First-principles data

At the GGA-PBEsol level, tetragonal Y4Ru3In in P4/mmm, No. 123 shows an electronic density of states near the Fermi level (within about 0.2 eV) of 0.582 states/eV per atom, a G_Hill of 41.33 GPa, an isotropic Young's modulus in the Voigt–Reuss–Hill (VRH) scheme of 109.8 GPa, a C11 of 161.5 GPa, a C12 of 82.70 GPa and a C13 of 82.09 GPa.
According to GGA-PBEsol, tetragonal Sc2MnAuC in P4/mmm, No. 123 (P = 2 GPa) (remark: not the ground state) has an electronic density of states near the Fermi level (within about 0.2 eV) of 0.700 states/eV per atom and a largest on-site spin moment of 0.000 Bohr magnetons.
At the r²SCAN level, hexagonal HfTi2B6 in P6/mmm, No. 191 (cell parameters taken from HfZr2B6) shows an electronic density of states near the Fermi level (within about 0.2 eV) of 0.143 states/eV per atom.
According to r2SCAN+rVV10, cubic TiNi4Pt in F-43m, No. 216 has an electronic density of states near the Fermi level (within about 0.2 eV) of 0.925 states/eV per atom.
According to GGA-PBEsol, tetragonal MgY2ScN in P4/mmm, No. 123 has an electronic density of states near the Fermi level (within about 0.2 eV) of 0.716 states/eV per atom, a G_Hill of 57.31 GPa, an isotropic Young's modulus in the Voigt–Reuss–Hill (VRH) scheme of 139.4 GPa, a C11 of 153.9 GPa, a C12 of 26.23 GPa and a C13 of 55.87 GPa.
According to HSE, monoclinic Sr2ZnIn3 in Cm, No. 8 has an electronic density of states near the Fermi level (within about 0.2 eV) of 0.300 states/eV per atom.
At the rVV10 level, tetragonal ordered ZrTiGe0.5Si0.5 in P4mm, No. 99 (biaxial ε_∥ = +1%, (001) plane) shows an electronic density of states near the Fermi level (within about 0.2 eV) of 0.915 states/eV per atom, a strain-induced change in total energy of 2.697 meV per atom and a half-trace of the in-plane stress tensor (compression negative) of 2.410 GPa.
According to HSE, tetragonal Sr4Au2N in I4/mmm, No. 139 has an electronic density of states near the Fermi level (within about 0.2 eV) of 0.367 states/eV per atom.